Task: estimate the r2SCAN result for LaCo2As2 (space group I4/mmm).
Answer: per-atom electron population of the occupied La(5d) states 2.3, per-atom electron population of the occupied La(4f) states 0.2, occupied La 4f band centre relative to EF -1.87 eV, per-atom electron population of the occupied Co(3d) states 7.9, occupied Co 3d band centre relative to EF -1.98 eV and per-atom electron population of the occupied As(4s) states 1.5

Task: estimate the r2SCAN result for LaMoN3 (space group P2_1/m).
Answer: per-atom electron population of the occupied N(2p) states 3.9 and occupied N 2p band centre relative to the VBM -2.27 eV

Q: What does r²SCAN+rVV10 give for Zr4AsTe5 (space group C2/m)?
A: The per-atom electron population of the occupied Te(5s) states is 1.8, the occupied Te 5s band centre relative to EF is -11.36 eV, the per-atom electron population of the occupied Te(5p) states is 4.4 and the occupied Te 5p band centre relative to EF is -2.97 eV.

Q: What does r2SCAN give for Hf3Zr3PtBi2 (space group P-62m)?
A: The per-atom electron population of the occupied Hf(5d) states is 3.0, the occupied Hf 5d band centre relative to EF is -2.04 eV, the per-atom electron population of the occupied Zr(4d) states is 3.2, the occupied Zr 4d band centre relative to EF is -1.70 eV, the per-atom electron population of the occupied Pt(5d) states is 8.7 and the occupied Pt 5d band centre relative to EF is -4.55 eV.

Q: What does r2SCAN give for Ti5Al2C2N (space group R-3m)?
A: The per-atom electron population of the occupied N(2p) states is 4.1 and the occupied N 2p band centre relative to EF is -5.58 eV.

Q: What does r²SCAN+rVV10 give for Rb2CuBr3 (space group Pnma)?
A: The per-atom electron population of the occupied Rb(4p) states is 6.0, the occupied Rb 4p band centre relative to the VBM is -10.83 eV, the per-atom electron population of the occupied Cu(3d) states is 9.9, the occupied Cu 3d band centre relative to the VBM is -0.62 eV, the per-atom electron population of the occupied Br(4p) states is 5.7 and the occupied Br 4p band centre relative to the VBM is -3.07 eV.

Q: What does r²SCAN+rVV10 give for C10H14S2 (space group C2/c)?
A: The per-atom electron population of the occupied C(2p) states is 3.2, the per-atom electron population of the occupied H(1s) states is 0.7, the occupied H 1s band centre relative to the VBM is -5.71 eV, the per-atom electron population of the occupied S(3p) states is 4.2 and the occupied S 3p band centre relative to the VBM is -2.62 eV.

Task: estimate the r2SCAN result for Ba2In2Ga (space group C2/m).
Answer: per-atom electron population of the occupied Ba(5p) states 6.0, occupied Ba 5p band centre relative to EF -14.00 eV, per-atom electron population of the occupied In(5s) states 1.3, occupied In 5s band centre relative to EF -5.23 eV, per-atom electron population of the occupied In(5p) states 2.6 and occupied In 5p band centre relative to EF -1.54 eV

Task: estimate the r²SCAN+rVV10 result for C8H6ClNO2 (space group P2_12_12_1).
Answer: per-atom electron population of the occupied N(2p) states 3.7, occupied N 2p band centre relative to the VBM -6.62 eV, per-atom electron population of the occupied Cl(3p) states 5.1 and occupied Cl 3p band centre relative to the VBM -3.40 eV

Q: What does r²SCAN+rVV10 give for Tl2CeGeS4 (space group P2/m)?
A: The per-atom electron population of the occupied Tl(6s) states is 1.9, the occupied Tl 6s band centre relative to the VBM is -4.55 eV, the per-atom electron population of the occupied Tl(6p) states is 0.9, the per-atom electron population of the occupied Ce(5d) states is 2.1, the per-atom electron population of the occupied Ce(4f) states is 1.0 and the occupied Ce 4f band centre relative to the VBM is -1.41 eV.

Q: What does r²SCAN+U give for Mg6VO8 (space group Fm-3m)?
A: The per-atom electron population of the occupied V(3d) states is 2.9, the occupied V 3d band centre relative to the VBM is -3.89 eV, the per-atom electron population of the occupied O(2p) states is 5.4 and the occupied O 2p band centre relative to the VBM is -3.75 eV.

Q: What does r²SCAN+U give for InNpO4 (space group Cmmm)?
A: The per-atom electron population of the occupied In(5s) states is 0.6, the occupied In 5s band centre relative to the VBM is -6.01 eV, the per-atom electron population of the occupied In(5p) states is 0.7, the occupied In 5p band centre relative to the VBM is -4.26 eV, the per-atom electron population of the occupied Np(6d) states is 1.5 and the occupied Np 6d band centre relative to the VBM is -3.99 eV.

Task: estimate the r²SCAN+rVV10 result for C20H22AuF6N2O6Sb (space group P-1).
Answer: per-atom electron population of the occupied O(2p) states 4.1, occupied O 2p band centre relative to the VBM -4.58 eV, per-atom electron population of the occupied F(2p) states 5.6 and occupied F 2p band centre relative to the VBM -4.52 eV

Q: What does r2SCAN give for SrBiCuOSe2 (space group P2_1/m)?
A: The per-atom electron population of the occupied Bi(6s) states is 1.8, the occupied Bi 6s band centre relative to the VBM is -10.33 eV, the per-atom electron population of the occupied Bi(6p) states is 1.9, the occupied Bi 6p band centre relative to the VBM is -4.16 eV, the per-atom electron population of the occupied Cu(3d) states is 9.8 and the occupied Cu 3d band centre relative to the VBM is -1.69 eV.

Task: estimate the r2SCAN result for HfZrBiP (space group P-6m2).
Answer: per-atom electron population of the occupied Hf(5d) states 3.2, occupied Hf 5d band centre relative to EF -2.85 eV, per-atom electron population of the occupied Zr(4d) states 3.2, occupied Zr 4d band centre relative to EF -2.55 eV, per-atom electron population of the occupied Bi(6s) states 1.6 and occupied Bi 6s band centre relative to EF -11.19 eV

Q: What does r2SCAN give for NiIr2 (space group Immm)?
A: The per-atom electron population of the occupied Ni(3d) states is 8.8, the occupied Ni 3d band centre relative to EF is -2.05 eV, the per-atom electron population of the occupied Ir(5d) states is 7.9 and the occupied Ir 5d band centre relative to EF is -4.10 eV.

Task: estimate the r2SCAN result for CaMnIn4S8 (space group R3m).
Answer: per-atom electron population of the occupied Mn(3d) states 5.2, occupied Mn 3d band centre relative to EF -2.74 eV, per-atom electron population of the occupied In(5s) states 0.9, occupied In 5s band centre relative to EF -6.74 eV, per-atom electron population of the occupied In(5p) states 1.5 and per-atom electron population of the occupied S(3p) states 4.8

Task: estimate the r2SCAN result for PbTh(AsO4)2 (space group C2/m).
Answer: per-atom electron population of the occupied Th(5f) states 0.6, occupied Th 5f band centre relative to the VBM -2.19 eV, per-atom electron population of the occupied As(4s) states 0.5, occupied As 4s band centre relative to the VBM -8.11 eV, per-atom electron population of the occupied As(4p) states 1.2 and occupied As 4p band centre relative to the VBM -4.51 eV

Task: estimate the r2SCAN result for Y2Al (space group Pnma).
Answer: per-atom electron population of the occupied Y(4d) states 2.0, occupied Y 4d band centre relative to EF -1.46 eV, per-atom electron population of the occupied Al(3p) states 2.5 and occupied Al 3p band centre relative to EF -1.72 eV

Q: What does r2SCAN give for θ-TaN (space group P-6m2)?
A: The per-atom electron population of the occupied Ta(5d) states is 3.3, the occupied Ta 5d band centre relative to EF is -3.93 eV, the per-atom electron population of the occupied N(2p) states is 4.1 and the occupied N 2p band centre relative to EF is -5.75 eV.

Task: estimate the r2SCAN result for Sr2Pt4ZnGa3 (space group P-4m2).
Answer: per-atom electron population of the occupied Pt(5d) states 9.2, occupied Pt 5d band centre relative to EF -3.48 eV, per-atom electron population of the occupied Zn(3d) states 10, occupied Zn 3d band centre relative to EF -7.39 eV, per-atom electron population of the occupied Ga(4s) states 1.4 and occupied Ga 4s band centre relative to EF -6.83 eV

Q: What does r2SCAN give for Nb6MoIr (space group Amm2)?
A: The per-atom electron population of the occupied Nb(4d) states is 4.2, the occupied Nb 4d band centre relative to EF is -2.06 eV, the per-atom electron population of the occupied Mo(4d) states is 5.3, the occupied Mo 4d band centre relative to EF is -2.05 eV, the per-atom electron population of the occupied Ir(5d) states is 7.8 and the occupied Ir 5d band centre relative to EF is -3.60 eV.

Q: What does r2SCAN give for CrPd4Ag (space group Pmmm)?
A: The per-atom electron population of the occupied Cr(3d) states is 4.8, the occupied Cr 3d band centre relative to EF is -1.81 eV, the per-atom electron population of the occupied Pd(4d) states is 9.4, the occupied Pd 4d band centre relative to EF is -2.47 eV, the per-atom electron population of the occupied Ag(4d) states is 9.8 and the occupied Ag 4d band centre relative to EF is -4.30 eV.

Task: estimate the r2SCAN result for K3Au5In (space group Imma).
Answer: per-atom electron population of the occupied K(3p) states 6.0, occupied K 3p band centre relative to EF -15.05 eV, per-atom electron population of the occupied Au(5d) states 9.8, occupied Au 5d band centre relative to EF -4.18 eV, per-atom electron population of the occupied In(5s) states 1.3 and occupied In 5s band centre relative to EF -5.39 eV

Task: estimate the r2SCAN result for Ca2Pd2Hg (space group Immm).
Answer: per-atom electron population of the occupied Pd(4d) states 9.6, occupied Pd 4d band centre relative to EF -2.91 eV, per-atom electron population of the occupied Hg(5d) states 9.9 and occupied Hg 5d band centre relative to EF -7.77 eV

Task: estimate the r²SCAN+rVV10 result for Rb3Sr2PaTe6 (space group C2/m).
Answer: per-atom electron population of the occupied Rb(4p) states 6.0, occupied Rb 4p band centre relative to the VBM -10.60 eV, per-atom electron population of the occupied Pa(6d) states 2.8, per-atom electron population of the occupied Pa(5f) states 1.7, occupied Pa 5f band centre relative to the VBM -0.50 eV and per-atom electron population of the occupied Te(5s) states 1.8

Q: What does r²SCAN+U give for Sr2CoTaO6 (space group C2/m)?
A: The per-atom electron population of the occupied Co(3d) states is 7.1, the occupied Co 3d band centre relative to the VBM is -2.23 eV, the per-atom electron population of the occupied Ta(5d) states is 2.5, the occupied Ta 5d band centre relative to the VBM is -3.86 eV, the per-atom electron population of the occupied O(2p) states is 5.1 and the occupied O 2p band centre relative to the VBM is -2.43 eV.

Q: What does r²SCAN+rVV10 give for C12H24Cl4CuN6O8S2 (space group P-1)?
A: The per-atom electron population of the occupied Cl(3p) states is 5.0 and the occupied Cl 3p band centre relative to the VBM is -3.92 eV.

Task: estimate the r2SCAN result for NaPdPb (space group Fmmm).
Answer: per-atom electron population of the occupied Pd(4d) states 9.4, occupied Pd 4d band centre relative to EF -2.83 eV, per-atom electron population of the occupied Pb(6s) states 1.7, occupied Pb 6s band centre relative to EF -8.65 eV, per-atom electron population of the occupied Pb(6p) states 2.7 and occupied Pb 6p band centre relative to EF -2.61 eV

Q: What does r²SCAN+rVV10 give for RbInI4 (space group R3c)?
A: The per-atom electron population of the occupied Rb(4p) states is 6.0, the occupied Rb 4p band centre relative to the VBM is -9.81 eV, the per-atom electron population of the occupied In(5s) states is 1.0, the occupied In 5s band centre relative to the VBM is -5.52 eV, the per-atom electron population of the occupied In(5p) states is 1.6 and the per-atom electron population of the occupied I(5p) states is 5.3.

Q: What does r2SCAN give for Fe3CoAl4 (space group P4/mmm)?
A: The per-atom electron population of the occupied Fe(3d) states is 6.9, the occupied Fe 3d band centre relative to EF is -2.27 eV, the per-atom electron population of the occupied Co(3d) states is 8.1, the occupied Co 3d band centre relative to EF is -2.06 eV, the per-atom electron population of the occupied Al(3p) states is 2.4 and the occupied Al 3p band centre relative to EF is -4.16 eV.

Task: estimate the r²SCAN+rVV10 result for C3HAg2N3O3 (space group C2/c).
Answer: per-atom electron population of the occupied N(2p) states 3.5, occupied N 2p band centre relative to the VBM -5.14 eV, per-atom electron population of the occupied H(1s) states 0.4 and occupied H 1s band centre relative to the VBM -8.99 eV